Formula	Case	Theory	Remark	Result
solid Ga(C3H9As)Cl3 (C3H9As has SMILES C[As](C)C)	molecular crystal, sp. gr. P21/m, Z(primitive) = 2	r2SCAN-D4//rev-vdW-DF2	the same calculation in rev-vdW-DF2 missed its lab check on differences between like compounds; melting and decomposition are ignored; this method overstates metal-organics' vapor pressures, on average over tenfold	common logarithm of the equilibrium vapor pressure in Pa at 25 °C -2.6; common logarithm of the equilibrium vapor pressure in Pa at 100 °C 1.2; common logarithm of the equilibrium vapor pressure in Pa at 150 °C 3.0; common logarithm of the equilibrium vapor pressure in Pa at 200 °C 4.3; sublimation temperature at 1 Torr vapor pressure 398 K
solid Li8(OtBu)8	I-4 molecular crystal with 1 formula unit in the primitive unit cell	PBE0-D4//rev-vdW-DF2	the same calculation in rev-vdW-DF2 missed its lab check on differences between like compounds; melting and decomposition are ignored; this method overstates metal-organics' vapor pressures, on average over tenfold; the crystal's structure is less sure, from a coarse mesh	common logarithm of the equilibrium vapor pressure in Pa at 25 °C -3.9; common logarithm of the equilibrium vapor pressure in Pa at 200 °C 4.7; common logarithm of the equilibrium vapor pressure in Pa at 250 °C 6.1; common logarithm of the equilibrium vapor pressure in Pa at 300 °C 7.2; sublimation temperature at 1 Torr vapor pressure 402 K
GeI4 in solid form	molecular crystal, space group Pa-3, 8 formula units per primitive cell, hypothetical packing copied from the Si analogue	PBE0-D4//rev-vdW-DF2	the same calculation in rev-vdW-DF2 missed its lab check on differences between like compounds; melting and decomposition are ignored; the crystal's vibrations may need more k-points	common logarithm of the equilibrium vapor pressure in Pa at 25 °C -3.4; common logarithm of the equilibrium vapor pressure in Pa at 75 °C -1.0; common logarithm of the equilibrium vapor pressure in Pa at 125 °C 0.8; common logarithm of the equilibrium vapor pressure in Pa at 175 °C 2.2; sublimation temperature at 1 Torr vapor pressure 446 K
Mo2Cl10 in solid form	P-1 molecular crystal with 1 formula unit in the primitive unit cell	r2SCAN+rVV10//rev-vdW-DF2	the same calculation in rev-vdW-DF2 missed its lab check on differences between like compounds; melting and decomposition are ignored; the crystal has an imaginary mode; the crystal's vibrations may need more k-points; the crystal's electronic state is unsure	common logarithm of the equilibrium vapor pressure in Pa at 25 °C -1.4; common logarithm of the equilibrium vapor pressure in Pa at 75 °C 0.9; common logarithm of the equilibrium vapor pressure in Pa at 125 °C 2.7; common logarithm of the equilibrium vapor pressure in Pa at 175 °C 4.0; sublimation temperature at 1 Torr vapor pressure 381 K